Simulation summary

| crystal | system | theory | remark | shortest F–Si distance among the neighbors of F and of its initial site [angstrom] | F–Si distance for the 2nd to 3rd nearest Si atoms among the neighbors of F and of its initial site [angstrom] | interatomic distance between F and the 4th nearest of the silicon atoms neighboring it or its starting position [angstrom] | d(F–Si) for the 5th–6th nearest Si atoms among those neighbouring F or its original site [angstrom] |
|---|---|---|---|---|---|---|---|
| silicon-I | F on a lattice site (FSi), q = 0, S = 1/2, F displaced from the lattice site, akin to an interstitial–vacancy complex | r2SCAN | rough, as its spin state depends on the k-points | 1.64 | 2.83 | 2.84 | 3.11 |